Simulation summary

r2SCAN+rVV10 predicts that Fm-3m Al(111)/Fm-3m Cs2TeBr6(111) has a shortest distance across of 2.52 Å and an interface dipole of -0.61 eV. r2SCAN+rVV10 gives Cm InGa3N4(010) [wurtzite (11-20)]/Fm-3m MgS(100) a work of separation of 0.54 J/m², a shortest distance across of 2.24 Å and an interface dipole of 0.27 eV. r2SCAN+rVV10 with HSE06 band edges gives the P42/mnm TiO2(100)/Pbam PbZrO3(011) heterojunction a valence offset (film less substrate) of -0.86 eV and a conduction offset (film less substrate) of -1.02 eV. DFT-r2SCAN predicts that BaSi/Si(100), with Ga segregation has an interface energy of 0.36 J/m². r2SCAN+rVV10 predicts that the Fd-3m Si(110)/I-42d AgGaS2(110) heterojunction (remark: this method missed its lab check) has a valence offset (film less substrate) of 0.86 eV and a conduction offset (film less substrate) of 0.02 eV. r2SCAN+rVV10 gives Pnma NiSi(001)/P63/mmc CaIn2P2(0001) a shortest distance across of 2.54 Å and an interface dipole of -0.29 eV. r2SCAN+rVV10 predicts that Zn(0001) on NbSi2(11−21) (C40 structure) has a work of separation of 2.29 J/m², a contact angle of 0 degrees and a spacing of 1.86 Å. a dielectric-dependent hybrid+SOC gives a LaScO3/CaHf0.5Zr0.5O3 heterostructure, strained to LaScO3 (001) a hole barrier from the first layer into the second of 0.498 eV, a computed first layer's gap of 6.168 eV and a computed second layer's gap of 6.317 eV. r2SCAN+rVV10 gives Cmcm HfSi2(021)/P42/mnm IrO2(100) a work of separation of 4.48 J/m², a shortest distance across of 1.64 Å and a contact potential of -1.37 eV. r2SCAN+rVV10 with HSE06 band edges predicts that the I-42d ZnSnP2(100)/P-4m2 InGaP2(001) [zincblende (100)] heterojunction, coincidence cell 2 (remark: not checked against measurements) has a valence offset (film less substrate) of 0.06 eV and a conduction offset (film less substrate) of -0.01 eV. r2SCAN+rVV10 with HSE06 band edges predicts that F-43m BN(110) covered by R-3m As(0001) (remark: this method failed a lab check: a barrier's change between two metals on one substrate) has an electron barrier of 2.00 eV and a hole barrier of 3.79 eV. r2SCAN+rVV10 with HSE06 band edges predicts that monolayer HfS2 on Co(0001) (remark: this method failed a lab check: a barrier's change between two contacts, against spectra) has an electron barrier of 0.31 eV and a hole barrier of 1.743 eV.